At the HSE06 on r2SCAN+rVV10 geometries level, layered hexagonal (held flat) Zn0.67Mg0.33O with Ca on 8.33% of the cation sites (stress-free, one quasi-random Zn28Mg16Ca4O48 cell) (remark: not checked against measurements) shows an E − E_wz of 54.9 meV per formula unit.
According to r²SCAN, a silver atom occupying a hafnium lattice site (Ag_Hf) in monoclinic hafnium dioxide (charge +1, atom: Ag with 6 O at 1.98 to 2.16 Å, part of the defect) has a ground-state Bader charge of Ag of 1.46 e.